First-principles data

When rock-salt YBi (space group Fm-3m) is calculated with r2SCAN+rVV10, the net magnetic moment is 0.00 μB per atom.
We ran DFT-PBEsol on CaTa2O6 (calcium metatantalate) (space group Pmc21) and found that its net magnetic moment is 0.00 μB per atom.
We ran r2SCAN+rVV10 on PbGeS2 (space group Pmc21) and found that its net magnetic moment is 0.00 μB per atom.
When AgPtC3N3 (space group Cc) is calculated with DFT-r2SCAN, the net magnetic moment is 0.00 μB per atom.
We ran rev-vdW-DF2 on CICl3 (space group R3m) and found that its net magnetic moment is 0.00 μB per atom.
We ran DFT-r2SCAN on K3WO7P (space group C2/m) and found that its net magnetic moment is 0.00 μB per atom.
When TeI2Br (space group C2/m) is calculated with optB86b-vdW, the net magnetic moment is 0.00 μB per atom.
We ran DFT-r2SCAN on Sr2Ca3Ge3 (space group I-42m) and found that its net magnetic moment is 0.00 μB per atom.
We ran r2SCAN+rVV10 on La3P2I (space group P-3m1) and found that its net magnetic moment is 0.00 μB per atom.
When InTh2N2 (space group I4/mmm) is calculated with DFT-PBE, the net magnetic moment is 0.00 μB per atom.
We ran DFT-r2SCAN on AlHS2 (space group Cc) and found that its net magnetic moment is 0.00 μB per atom.
We ran DFT-r2SCAN on ScRbSi (space group P4/nmm) and found that its net magnetic moment is 0.00 μB per atom.
When TlZnMoO5H (space group Pna21) is calculated with r2SCAN+rVV10, the net magnetic moment is 0.00 μB per atom.
When Sc2LiO3 (space group I41/amd) is calculated with DFT-PBEsol, the net magnetic moment is 0.00 μB per atom.
We ran DFT-r2SCAN on Pt3Ba4Si (space group P-6m2) and found that its net magnetic moment is 0.00 μB per atom.
We ran DFT-r2SCAN on Ra2LaTaO6 (space group R-3m) and found that its net magnetic moment is 0.00 μB per atom.
When ZrTlS2 (space group R-3m) is calculated with DFT-r2SCAN, the net magnetic moment is 0.00 μB per atom.
When Hf2GeP (space group P63/mmc) is calculated with DFT-PBEsol, the net magnetic moment is 0.00 μB per atom.
We ran DFT-r2SCAN on CdGa2O4 (cadmium gallate) (space group Cmcm) and found that its net magnetic moment is 0.00 μB per atom.
We ran DFT-r2SCAN on delta-Ni3Sb and found that its net magnetic moment is 0.00 μB per atom.
We ran r2SCAN+rVV10 on Zn2PoO3Cl2 (space group Pna21) and found that its net magnetic moment is 0.00 μB per atom.
We ran r2SCAN+rVV10 on Ba2RuH6 (space group Fm-3m) and found that its net magnetic moment is 0.00 μB per atom.
When K4PN3 (space group R3) is calculated with r2SCAN+rVV10, the net magnetic moment is 0.00 μB per atom.
We ran DFT-r2SCAN on Ba5Ac2Nb16O40 (space group P2/m) and found that its net magnetic moment is 0.00 μB per atom.